SiO2/Si(001), Si atom (bonded to 1 H at 1.49 Å and 3 Si at 2.34 to 2.39 Å; 0.9 Å into the Si from the interface) in a stack | PBEsol ΔSCF on HSE06 geometries (remark: atoms' shifts narrowly missed their lab check; one small model of the interface; the frozen core made Si's shifts 12% too large in test molecules) | core-level Si 2p binding-energy shift (relative to the mean line inside the Si) 0.29 eV | initial-state part of the Si 2p shift (relative to the mean line inside the Si) -0.03 eV | final-state (screening) part of the Si 2p shift (relative to the mean line inside the Si) 0.32 eV